(11-20) CaY3 surface (space group P-6m2, hexagonal), 7.2 Å thin film by r2SCAN meta-GGA -> work function 2.82 eV
ScMn2Al5 (space group I4/mmm, tetragonal) by DFT (PBEsol) -> elastic constant C13 61.59 GPa, elastic constant C33 194.6 GPa, elastic constant C44 96.33 GPa, maximum spin magnetic moment on a single atom 2.177 μB, isotropic Poisson ratio (VRH) 0.195, speed of sound (longitudinal, polycrystalline) 7.540 km/s